Calculated properties

K₂SeS₂ (Cmc2₁), (221) slab | r2SCAN+rVV10 | surface energy per unit area: 0.35 J/m^2
LiBiSnTe3 (P3m1), (10-12) surface | r2SCAN+rVV10 | surface energy per unit area: 0.35 J/m^2
YPd₅Al₂ (I4/mmm), (116) slab | r2SCAN+rVV10 | surface energy per unit area: 1.92 J/m^2
BaY2O2 (I4/mmm), (001) surface | r2SCAN+rVV10 | surface energy per unit area: 0.75 J/m^2
CaMn₂Bi₂ (P3̄m1), (101̄1) slab | r²SCAN | surface energy per unit area: 0.42 J/m^2
Y₂Ga (Pnma), (102) slab | r2SCAN+rVV10 | surface energy per unit area: 1.29 J/m^2
Ta6Nb5 (C2/m), (310) surface | r2SCAN+rVV10 | surface energy per unit area: 3.01 J/m^2
I-Cu₂WSe₄, (001) slab | r2SCAN+rVV10 | surface energy per unit area: 0.17 J/m^2